First-principles data

DFT (r2SCAN) run on amorphous InGaZnO4 generated with a cooling rate of 270 K/ps, Zn atom (bonded to 5 O at 1.97 to 2.10 Å), defect-free, melt-quenched sample 4 (remark: such values missed their lab check; a learned potential made the glass) finished: QCC C_Q for Zn-67 = -6.8 MHz, EFG asymmetry parameter η = 0.29